HISS predicts that the Sr_Hf-v_O complex in monoclinic HfO2 (on the O site with 3 Hf neighbours at a mean 2.08 Å, net spin 0 μB at charge 0 and 1 μB at charge -1) (remark: the host also self-traps holes; such values missed their lab check) has an emission FWHM at 0 K for hole capture in charge state -1 of 0.54 eV.